Calculated properties

According to r2SCAN linear response, Co2 Mn1 Sb2 Ta1 (No. 122) (transition: Curie) has a mean-field Curie temperature by linear response of 702 K, a Curie-Weiss temperature by linear response of 702 K, a magnon bandwidth by linear response of 146 meV and a spin-wave stiffness by linear response of 349 meV Å².